Task: estimate the transition-state theory with Eckart tunneling on PBE0-D3(BJ)//ωB97X-D3(BJ) result for the gas-phase abstraction Ta(CH3)3Cl2 + O → Ta(CH2)(CH3)2Cl2 + OH (remark: not checked against measurements; in ωB97M-V at 300 °C it's limited by collisions, so only an upper bound; overstated, as the saddle lies below the reactants; the pair may be trapped as a complex).
Answer: log10 of the rate constant in cm³ molecule⁻¹ s⁻¹ (100 °C, high-pressure limit) -9.2, log10 of the rate constant in cm³ molecule⁻¹ s⁻¹ (200 °C, high-pressure limit) -9.2, log10 of the rate constant in cm³ molecule⁻¹ s⁻¹ (300 °C, high-pressure limit) -9.2 and log10 of the rate constant in cm³ molecule⁻¹ s⁻¹ (400 °C, high-pressure limit) -9.1

Q: What does r2SCAN on HSE06 geometries give for the O vacancy next to F replacing O in A-type La2O3 (charge -3, spin 1, on the O site with 6 La at a mean 2.73 Å and the O site with 4 La at a mean 2.39 Å, about C1 symmetry, nucleus: O with 4 La at 2.30 to 2.46 Å, 2.43 Å from the atom with the most spin) (remark: the ground state is unsure)?
A: The quadrupole coupling eQVzz/h of ¹⁷O is -1.16 MHz and the net spin on the atom (in its Voronoi cell) is 0.111 electrons.

Q: What does CCSD(T)//ωB97X-D3(BJ) give for dissociative electron attachment to gas-phase HfF4(OH2) giving HfF3(OH2)⁻ (a weakly bound complex of fragments) + F (remark: not checked against measurements)?
A: The thermochemical threshold energy at 0 K is 6.05 eV.

Task: estimate the binary-encounter-Bethe (BEB) theory on G0W0 levels//ωB97X-D3(BJ) result for gaseous SnMe(NH2)2 (name: diamido(methyl)tin) (remark: not checked against measurements).
Answer: electron-impact ionization rate coefficient (Maxwellian electrons, kT = 2 eV) 7.3e-16 m³/s, electron-impact ionization rate coefficient (Maxwellian electrons, kT = 3 eV) 4.5e-15 m³/s, electron-impact ionization rate coefficient (Maxwellian electrons, kT = 5 eV) 2.4e-14 m³/s and electron-impact ionization rate coefficient (Maxwellian electrons, kT = 10 eV) 1.1e-13 m³/s

Task: estimate the r2SCAN meta-GGA result for polar orthorhombic (Pca21) Hf0.25Zr0.75O2 with Sc on 12.5% of the cation sites and compensating vacancies on 3.12% of the O sites (0 GPa, one Zr21Hf7Sc4O62 quasirandom supercell, lowest of the unconstrained ferroelectric switching paths found, 32 formula units) (remark: not checked against measurements; its saddle is one of uniform reversal).
Answer: switching barrier 14.1 meV per formula unit

Q: What does HSE06 hybrid DFT give for V_O + H near the Al2SiO5/GaN(0001) interface (0.8 Å deep in a-Al2SiO5 on Ga-face GaN (0001), interface 1) (remark: one site in one model; the passivant doesn't stay bonded at the defect)?
A: The net spin moment (charge state +3) is 0.00 μB, the length of the H atom's shortest bond, to O (charge state +3) is 0.980 Å and the intrinsic atomic orbital (IAO) charge of the H atom (charge state +3) is 0.40 e.

Q: What does ωB97M-V//ωB97X-D3(BJ) give for the gas-phase protolysis Hf(NH2)3F + NH3 → Hf(NH2)4 + HF (remark: this method missed its lab check on transition metals' reaction enthalpies)?
A: The reaction enthalpy at 298 K is 122.5 kJ/mol, the Gibbs energy of reaction at 100 °C and 1 bar is 122.6 kJ/mol, the Gibbs energy of reaction at 200 °C and 1 bar is 122.5 kJ/mol, the Gibbs energy of reaction at 300 °C and 1 bar is 122.0 kJ/mol and the Gibbs energy of reaction at 400 °C and 1 bar is 121.5 kJ/mol.

Task: estimate the HSE06 hybrid DFT result for an O vacancy with added 2 H near the interface of Al2O3 on As-terminated GaAs(001) (1.8 Å into the amorphous Al2O3 from interface 1, the upper As-terminated (001) face of GaAs against Al2O3) (remark: one site in one model; a metastable level; the passivant doesn't stay bonded at the defect; its depth differs with its charge; this method missed its lab check).
Answer: transition level above valence band of GaAs (+2/+1) 0.54 eV

Task: estimate the optB88-vdW//rev-vdW-DF2 result for the reaction AlH3(N(CH3)3)* → AlH3* + N(CH3)3* on Al-terminated Al3Ti(110) precovered with 6.4 I per nm² (surface cell area 1.4 nm²) (remark: the same calculation in rev-vdW-DF2 missed its lab check on clean surfaces' barriers; the layer has a lower arrangement that the search missed; any barrier to entering the layer is left out; only an estimate, as no saddle converged).
Answer: energy of the transition state relative to the gas-phase reactant -0.27 eV

Q: What does RPBE//rev-vdW-DF2 give for the formation of HCOO* and H* from HCOOH* on the Rh(211) slab with EtCp preadsorbed at a surface density of 1.7 nm⁻² (surface cell area 1.78 nm²) (remark: any barrier to entering the layer is left out)?
A: The energy of the transition state relative to the gas-phase reactant is 0.08 eV.

Task: estimate the HSE06//r2SCAN+rVV10 result for the removal of one surface atom as Ge(g) on initially bare Ge(100), with buckled dimers (p(2×2)), after adsorbing 1.6 S per nm² (1.28 nm² cell) (remark: not checked against measurements; a rebuilt layer, which a real surface needn't reach; an upper bound).
Answer: removal energy (at the easiest site found, with any ligands taken from the surface) 4.33 eV

Task: estimate the r2SCAN+rVV10//rev-vdW-DF2 result for the ALD surface step RuOF4* + Al* → RuOF3* + AlF* on Ru(0001) with 13.8 nm⁻² of preadsorbed Al (surface cell area 1.02 nm²) (remark: the same calculation in rev-vdW-DF2 missed its lab check on clean surfaces' barriers; the barrier may be too high, as the path starts above the reactants' lowest state; the barrier may be too low, as DFT didn't follow the whole path; the clean surface was searched harder than the layer).
Answer: energy of the transition state less that on the clean surface, both relative to the gas -0.50 eV

Task: estimate the rev-vdW-DF2 result for the band of the umbrella of CH3 bonded to Si (3 modes per cell) at the reacting site after the step SiMe3(NMe2) → SiMe3* + NMe2* on uncovered GaAs(110) (cell area 1.4 nm²) (remark: the product may have lower forms).
Answer: harmonic wavenumber (intensity-weighted mean) 1212 cm-1

Task: estimate the ωB97X-D3(BJ) result for the transition state of the gas-phase abstraction Pt(CH3)2(cod) + Br → Pt(cyclo[CH2CH2CHCHCH2CHCHCH])(CH3)2 + HBr (doublet path; cod: 1,5-cyclooctadiene).
Answer: magnitude of the imaginary frequency 902 cm-1, total Hirshfeld charge on the first reactant's atoms 0.21 e and net spin population on the first reactant's atoms 0.70

Task: estimate the CCSD(T)//ωB97X-D3(BJ) result for the formation of Pt(SiF2CH3)(CH3)(CO)2 from Pt(CH3)2(CO)2 and SiF2 via gas-phase insertion (remark: the same calculation in ωB97M-V missed its lab check on transition metals' reaction enthalpies).
Answer: reaction enthalpy at 298 K -236.2 kJ/mol

Q: What does PBE0-D3(BJ)//ωB97X-D3(BJ) give for the gas-phase dissociative ionization e⁻ + LaH(OEt)2 → LaH(OEt) + OEt⁺ (rearranged) + 2 e⁻ (remark: not checked against measurements)?
A: The thermochemical threshold energy at 0 K is 10.95 eV.

Task: estimate the LC-ωPBE-D3(BJ)/SMD//B3LYP-D4 result for the aqueous oxidation of the Si-H bond of SiF3-H by ClO⁻ (3 further explicit waters, etchant at 1 mol/L, multistep oxidation) (remark: this method missed its lab check; only the oxidant's O transfer was searched, and its Cl transfer may be much faster).
Answer: Gibbs energy barrier at 25 °C (largest rise from the reactants or any minimum reached first, even off the path) 90.9 kJ/mol and log10 of the Eyring rate per bond in s⁻¹ (25 °C, 1 mol/L of etchant) -3.1

Task: estimate the RPBE + harmonic transition-state theory on rescaled r2SCAN geometries and vibrations result for interstitial F diffusion in hexagonal Ti2AlN (space group P63/mmc) (fastest diffusion direction, in the (001) plane, p(HF) = p(H2) = 1 bar, assuming a dilute solution and no compound formation) (remark: not checked against measurements; one saddle of the network is mostly a move of host atoms, with an assumed prefactor).
Answer: log10 of the permeability in atoms/(m s) (100 °C) -4.7, log10 of the permeability in atoms/(m s) (400 °C) 5.3 and log10 of the permeability in atoms/(m s) (800 °C) 10.1

Task: estimate the binary-encounter-Bethe (BEB) theory on G0W0 levels//ωB97X-D3(BJ) result for gaseous HfCl2(OiPr) (name: dichloro(isopropoxo)hafnium) (remark: not checked against measurements).
Answer: total electron-impact ionization cross section at 8 eV 0.119 Å², total electron-impact ionization cross section at 10 eV 0.452 Å², total electron-impact ionization cross section at 12 eV 0.877 Å², total electron-impact ionization cross section at 15 eV 3.48 Å², total electron-impact ionization cross section at 20 eV 8.50 Å² and total electron-impact ionization cross section at 30 eV 15.3 Å²

Q: What does PBEsol on HSE06 geometries give for interstitial H (charge -1; 7.9 Å into the Si0.5Ge0.5 from the interface; nearest its centre are H at 0.0 Å, Si at 1.6 Å and Si at 2.4 Å) in a stack of SiO2 on (001)-oriented Si0.5Ge0.5 strained to match the silicon lattice (remark: atoms' shifts narrowly missed their lab check; one small model of the interface; the alloy is an ordered stand-in)?
A: The initial-state Si 2p binding-energy shift caused by the defect (one atom 2.7 Å from the defect's centre) is -0.40 eV, the initial-state Si 2p binding-energy shift caused by the defect (one atom 2.8 Å from the defect's centre) is -0.22 eV, the initial-state Ge 2p binding-energy shift caused by the defect (one atom 2.9 Å from the defect's centre) is -0.24 eV, the initial-state Si 2p binding-energy shift caused by the defect (one atom 2.9 Å from the defect's centre) is -0.21 eV, the initial-state Ge 2p binding-energy shift caused by the defect (one atom 4.2 Å from the defect's centre) is -0.59 eV and the initial-state Ge 2p binding-energy shift caused by the defect (mean over 2 atoms 4.4 Å from the defect's centre) is -0.21 eV.

Task: estimate the G0W0@ωB97X-D3(BJ)//ωB97X-D3(BJ) result for gaseous S(OiPr)2 (name: diisopropoxosulfur).
Answer: binding energy of occupied level 7 (counted from the highest, with levels of like energy grouped) 13.4 eV, binding energy of occupied level 8 (counted from the highest, with levels of like energy grouped) 13.8 eV, binding energy of occupied level 9 (counted from the highest, with levels of like energy grouped) 13.9 eV, binding energy of occupied level 10 (counted from the highest, with levels of like energy grouped) 14.0 eV, binding energy of occupied level 11 (counted from the highest, with levels of like energy grouped) 15.2 eV and binding energy of occupied level 12 (counted from the highest, with levels of like energy grouped) 15.6 eV

Task: estimate the DFT (PBEsol) result for perovskite SrZrO3 with 1 N for O and 1 F for O in 8 formula units (lowest arrangement found, stress-free, space group P1, pseudocubic axes a ≤ b ≤ c, single domain at 0 K and fixed strain) (remark: the same calculation in r2SCAN+rVV10 missed its lab check; the cell is polar, so this may be a frozen ferroelectric's response).
Answer: lowest principal static permittivity 33.1, middle principal static permittivity 36.5 and highest principal static permittivity 37.1

Task: estimate the r2SCAN molecular dynamics result for the recoil ejection of OH from the surface of rearranged form of amorphous HfO2 with F, then modified (added HF: 0.8 per nm²) (kick along the outward normal to the group OH as a whole, which has 2 O-Hf bonds to the surface and whose O lies 2.52 Å below the highest atom, 1.19 nm² cell at 0 K, one trajectory after a recoil of 11.13 eV) (remark: a learned potential made the glass).
Answer: gain in potential energy (at 50.85 fs) 7.14 eV and gain in potential energy (at 64.22 fs) 7.64 eV

Q: What does r2SCAN+rVV10 give for the reaction Si-H* + Cu(hfac)2 → Si-Cu(hfac)* + Hhfac (ligand exchange on a hydrogen-ended surface) on H-passivated Si(100)-(2×1), each dimer atom bonded to one H (1.18 nm² surface cell) (remark: not checked against measurements)?
A: The overall barrier (largest rise from any state to a later one, desorption included) is 1.33 eV.